Task: estimate the HSE06 result for a (101)-oriented film of ZrTiAg (about 10 Å thick, with Au for the outermost Ag).
Answer: calculated VBM–CBM gap 0.00 eV

Q: What does EAM (force field) give for Co8Au (I4/mmm)?
A: The elastic stiffness coefficient c44 is 86.19 GPa, the Voigt-Reuss-Hill Poisson ratio ν_VRH is 0.358, the isotropic aggregate VP is 4.856 km s⁻¹, the polycrystalline shear wave velocity is 2.283 km s⁻¹ and the θD^el is 335.9 K.